WMo2S4Te2 (Cm), sheet, 1 layer by HSE06+D3 => electron affinity 3.57 eV
Sc3Zn2In (P4/mmm, tetragonal) by r2SCAN+SOC => calculated band gap 0.00 eV
CaAu2Si2 (I4/mmm, tetragonal) by HSE06 hybrid DFT => calculated band gap 0.00 eV
Sr2PtZn(010) surface (Amm2, orthorhombic), 8.9 Å thick by GGA-PBEsol => surface energy 0.66 J/m2
B2 CaPd(110) surface, 12.3 Å thick by GGA-PBEsol => calculated band gap 0.00 eV
Y2PdGa2 (C2/m, monoclinic), Zn_Ga (4-fold site), 12.5% Zn substitution by r2SCAN+SOC => density of states within about 0.4 eV of the Fermi level 0.653 states/eV per atom
WMoS3Se (P-3m1, trigonal), I_Se, sublattice concentration 1/6 by SCAN+rVV10 (remark: doubtful: it includes the strain energy of another functional's geometry) => substitution energy 1.81 eV
Mg4Rh5Zn (P4/mmm), (110) surface, 8.7 Å film by HSE06 hybrid DFT => work function 4.32 eV
SrPtWO6 (P312, trigonal) by GGA-PBEsol (remark: doubtful) => mean electron effective mass 2.49 m_e
Rb2K2LiAgAs2 (P-1, triclinic) by HSEsol => mean electron effective mass 0.25 m_e
CdYCu (P-62m) by OFR2 => formation energy -0.33 eV/atom
Bi3GaO6 (P21/c) by GGA-PBEsol => elastic Debye temperature 316.0 K
Mg6Ir2Rh(10-10) surface (P-3m1, trigonal), 7.8 Å thick by vdW-DF2 => work function 4.00 eV
MoN (Pm-3m), C substituting for N, 1 in 12 by r2SCAN+rVV10 => substitution energy 2.46 eV
MgCd2SSe2 (Imm2), Bi substituting for Se, 1 in 10 by HSE06 hybrid DFT => lattice constant a 4.184 Å, lattice constant b 12.88 Å, lattice constant c 6.082 Å, mean distance from the doped site to its 4 nearest neighbours 2.844 Å, change in volume per atom 1.942 %
Cu3Si2 (R-3m), neutral Si-on-Cu antisite (next to 6 Cu and 6 Si), 35-atom cell by r2SCAN+D4 => density of states within about 0.4 eV of the Fermi level 0.255 states/eV per atom
VNi2Zn (P4/mmm, tetragonal) by DFT-LDA (remark: without LO-TO splitting) => highest zone-center phonon frequency 313 cm-1
CaPb2Te3 (Immm, orthorhombic) by r2SCAN meta-GGA => mean electron effective mass 0.17 m_e
germanium monosulfide (Amm2, orthorhombic), Sn_Ge (4-fold site), sublattice concentration 1/12 by rVV10 => substitution energy -0.32 eV
Y3SeS2 (P-3m1), Sc substituting for Y (next to 6 S), 1 in 12 by GGA-PBEsol => substitution energy 0.47 eV
thallium metaphosphate(001) surface (P21/c, monoclinic), 6.0 Å thick by HSE06 hybrid DFT => calculated band gap 5.22 eV
Sc2PtRh7In6 (Pm, monoclinic) by HSEsol (remark: doubtful: the cells may differ in a second way, such as a distortion that only some of them made, so their differences needn't come from the stated change) => density of states within about 0.4 eV of the Fermi level 0.248 states/eV per atom
antifluorite rubidium monoxide, H_i^{0}, simulation box of 24 atoms by HSE06 hybrid DFT (remark: doubtful: the moment doesn't fit the electron count, so bands are partly filled on this k-mesh) => calculated widest gap near the Fermi level 1.896 eV, calculated gap between filled and empty levels 0.000 eV, net spin moment of the cell 0.750 μB, largest spin moment on one atom 0.036 μB
Ba2Au4Sn3Sb (C222), K substituting for Ba, 1 in 6 by r2SCAN meta-GGA => density of states within about 0.4 eV of the Fermi level 0.436 states/eV per atom
Y2HfGa2(100) surface (P4/mbm, tetragonal), 7.3 Å thick by r2SCAN+SOC => work function 2.98 eV
TaPt2, (001) film, slab thickness of about 10 Å by BEEF-vdW => work function 5.11 eV
Sn2HgS3(100) surface (I4/mmm, tetragonal), 3.9 Å thick by MVS => calculated band gap 2.18 eV
NbW3C4 (Fmm2) by r2SCAN meta-GGA => mean distance from Nb to its 6 nearest neighbours 2.241 Å
TiRhCo4 (F-43m, cubic), Rh_Ti^{0}, 24-atom cell, μi = μi(pure element) by optPBE-vdW (remark: doubtful) => formation energy 1.60 eV
MgSc2Br6 (C2/m, monoclinic), sheet, 3L by r2SCAN+D3(BJ) => calculated band gap 0.00 eV
Ba4GeBr4 (C2/m, monoclinic) by GGA-PBEsol (remark: without LO-TO splitting) => highest zone-center phonon frequency 144 cm-1
CoAl3(11-20) surface (P-3m1, trigonal), 8.4 Å thick by GGA-PBEsol => net magnetic moment 0.14 μB/atom